Simulation summary

PBE run on TiCoNi2Al2 [P3m1, No. 156], (11-20) slab, 8.2 Å slab finished: mean density of states in a window of roughly ±0.2 eV centred on EF = 0.747 states/eV per atom
PBE run on MnFeGe4 [I422, No. 97] finished: mean density of states in a window of roughly ±0.2 eV centred on EF = 0.555 states/eV per atom, near-EF spin polarization = -26.50 %, largest on-site spin moment = 1.534 Bohr magnetons
PBEsol run on Co2AlSi2 [P-3m1, No. 164], (0001) slab, 13.9 Å slab finished: mean density of states in a window of roughly ±0.2 eV centred on EF = 0.282 states/eV per atom
PBE run on MnFeAl2Sn2 [P-4m2, No. 115], (001) slab, 12.0 Å slab finished: mean density of states in a window of roughly ±0.2 eV centred on EF = 0.598 states/eV per atom, near-EF spin polarization = -54.87 %, largest on-site spin moment = 2.270 Bohr magnetons
PBE+SOC run on In, (111)-cut slab, approximately 10 Å thick, with Pb on the outermost In sites (remark: doubtful) finished: mean density of states in a window of roughly ±0.2 eV centred on EF = 0.439 states/eV per atom
WC run on Pt2Ga3, (0001) film, about 10 Å thick, with In for the outermost Ga finished: mean density of states in a window of roughly ±0.2 eV centred on EF = 0.346 states/eV per atom
LDA run on Co3Pd [Imm2, No. 44], (100) slab, 3.9 Å slab finished: mean density of states in a window of roughly ±0.2 eV centred on EF = 1.283 states/eV per atom, near-EF spin polarization = -73.60 %, largest on-site spin moment = 1.934 Bohr magnetons
PBEsol run on ZrNiGe2 [Pmn21, No. 31] finished: mean density of states in a window of roughly ±0.2 eV centred on EF = 0.434 states/eV per atom
r²SCAN+rVV10 run on AlNbN2 [R-3m, No. 166], (11-20) slab, 8.7 Å slab finished: mean density of states in a window of roughly ±0.2 eV centred on EF = 0.157 states/eV per atom
r²SCAN+rVV10 run on SnCu, (10-10)-cut slab, approximately 11 Å thick, with Bi on the outermost Sn sites (remark: doubtful) finished: mean density of states in a window of roughly ±0.2 eV centred on EF = 0.401 states/eV per atom
WC run on C40 VSi2, (0001) slab, 12.6 Å slab finished: mean density of states in a window of roughly ±0.2 eV centred on EF = 0.634 states/eV per atom, near-EF spin polarization = -5.45 %, largest on-site spin moment = 0.865 Bohr magnetons
optB88-vdW run on half-Heusler MgCuBi [F-43m, No. 216] finished: mean density of states in a window of roughly ±0.2 eV centred on EF = 0.188 states/eV per atom, average electron speed at the Fermi level = 7.824 10⁵ m/s
r2SCAN run on IrCu2Al3 [Cmmm, No. 65], (100) slab, 8.4 Å slab finished: mean density of states in a window of roughly ±0.2 eV centred on EF = 0.254 states/eV per atom
PBE run on SrNi2Ge2 [I4/mmm] finished: mean density of states in a window of roughly ±0.2 eV centred on EF = 0.638 states/eV per atom
PBE run on TaN, (10-10)-cut slab, approximately 8 Å thick finished: mean density of states in a window of roughly ±0.2 eV centred on EF = 0.385 states/eV per atom
PBE run on FeCo3, (001)-cut slab, roughly 8 Å in thickness, a {111} face of the cubic parent, outermost iron substituted with copper finished: mean density of states in a window of roughly ±0.2 eV centred on EF = 1.101 states/eV per atom, near-EF spin polarization = -69.84 %, largest on-site spin moment = 1.720 Bohr magnetons
PBE run on NaPd3 [I4/mmm], (100) surface, 3.9 Å film finished: mean density of states in a window of roughly ±0.2 eV centred on EF = 1.030 states/eV per atom
PW91 run on Nb, (001) film, about 10 Å thick, with Ag for the outermost Nb finished: mean density of states in a window of roughly ±0.2 eV centred on EF = 1.052 states/eV per atom
vdW-DF run on AlZr [P-6m2, No. 187], (11-20) slab, 9.2 Å slab finished: mean density of states in a window of roughly ±0.2 eV centred on EF = 0.797 states/eV per atom
vdW-DF-C09 run on HfN [P63/mmc, No. 194] finished: mean density of states in a window of roughly ±0.2 eV centred on EF = 0.252 states/eV per atom
LDA run on TaSSe [R3m, No. 160] finished: mean density of states in a window of roughly ±0.2 eV centred on EF = 0.752 states/eV per atom, average electron speed at the Fermi level = 2.786 10⁵ m/s
PBE run on ordered W0.5Mo0.5Si2 [C2/m, No. 12], (100) slab, 7.8 Å slab finished: mean density of states in a window of roughly ±0.2 eV centred on EF = 0.563 states/eV per atom
r2SCAN run on AgCuIn4 [I422, No. 97], (100) slab, 10.2 Å slab finished: mean density of states in a window of roughly ±0.2 eV centred on EF = 0.413 states/eV per atom
r2SCAN run on PdIn2 [I4/mmm, No. 139], (010) slab, 5.5 Å slab (remark: doubtful) finished: mean density of states in a window of roughly ±0.2 eV centred on EF = 0.395 states/eV per atom
PBE run on Ni2B [I4/mcm, No. 140] finished: mean density of states in a window of roughly ±0.2 eV centred on EF = 0.607 states/eV per atom
revPBE run on ordered Zr0.5Ti0.5Ge [R-3m, No. 166] finished: mean density of states in a window of roughly ±0.2 eV centred on EF = 0.264 states/eV per atom, average electron speed at the Fermi level = 3.754 10⁵ m/s
PBEsol run on AlP, (110)-cut slab, approximately 12 Å thick, with Sb on the outermost P sites finished: mean density of states in a window of roughly ±0.2 eV centred on EF = 0.086 states/eV per atom
PBEsol run on ordered ReSi0.5Ge0.5 [P21, No. 4], (100) slab, 9.7 Å slab finished: mean density of states in a window of roughly ±0.2 eV centred on EF = 0.707 states/eV per atom
PBE run on WGeSi [Cmmm, No. 65], (010) slab, 12.1 Å slab finished: mean density of states in a window of roughly ±0.2 eV centred on EF = 0.485 states/eV per atom
LDA run on ZrTiGeSi3 [C2] finished: mean density of states in a window of roughly ±0.2 eV centred on EF = 0.347 states/eV per atom
PBEsol run on HfSi2 [Fddd] finished: mean density of states in a window of roughly ±0.2 eV centred on EF = 0.306 states/eV per atom
PBE run on CuTiSn [P63mc, No. 186], (10-10) slab, 7.7 Å slab finished: mean density of states in a window of roughly ±0.2 eV centred on EF = 0.907 states/eV per atom